DFT results

Ti2V4In3C3 (C2/c) by r2SCAN => N(EF) 0.59 per eV per atom